Simulation summary

## NbMo2Tc3(10-10) surface [P-3m1, no. 164]
r²SCAN+rVV10 results
E_vac − EF: 4.3 eV

## double perovskite La2MgSnO6, temperature: 300
DFT (r2SCAN) results
c-axis lattice thermal conductivity at 300 K from the Boltzmann transport equation with r2SCAN: 5.03 W/(m K)

## WMnB2 [Amm2]
DFT (r2SCAN) results
enthalpy of formation: -0.4 eV atom⁻¹

## NiAs-type manganese selenide(11-24) surface
DFT (r2SCAN) results
ionization potential (IP): 5.0 eV

## chalcopyrite zinc germanium nitride
DFT (r2SCAN) results
D_calc: 6.09 g/cm3
E_hull (compound itself excluded from the hull): 6 meV/atom
cohesive energy of the solid: 4.06 eV atom⁻¹

## ordered K0.25Na0.75TaSi2O7 [P1, no. 1]
DFT (r2SCAN) results
volume per atom: 14 Å3/atom

## MnFe5Si2 [P4/mmm, no. 123]
DFT (r2SCAN) results
maximum local magnetic moment: 2.75 Bohr magnetons
saturation magnetization: 0.00 T
absolute value of the spin polarization at EF: 0.00 %
energy of the lowest non-ferromagnetic order relative to the ferromagnetic state: -26 meV per magnetic atom

## silicon disulfide (SiS2) [Fdd2, no. 43]
r²SCAN+rVV10 results
mean refractive index change per unit pressure: 57.89 10⁻³ per GPa
max. stress optical coefficient (SOC): 28.06 per TPa
highest AO figure of merit for longitudinal acoustic waves: 106.30 10⁻¹⁵ s³/kg
max. Brillouin FOM (n⁷p²/ρv): 1860 10⁻⁹ m² s/kg